formula  symmetry  system  method  result
MgZnTe2  Cm  free carriers (electrons)  r²SCAN with spin–orbit coupling  Seebeck coefficient at 900 K and a carrier concentration of 1e+18 cm⁻³ -492 μV/K; Seebeck coefficient at 900 K and a carrier concentration of 1e+19 cm⁻³ -305 μV/K; Seebeck coefficient at 900 K and a carrier concentration of 1e+20 cm⁻³ -169 μV/K
Gd4B4O11F2  C2/c  -  r²SCAN and HSE06  centre of the most intense infrared absorption band 1272 cm⁻¹; highest infrared intensity among the vibrational modes 2902 km/mol; combined IR intensity of all vibrational modes 17793 km/mol; frequency of the highest polar LO mode 1402 cm⁻¹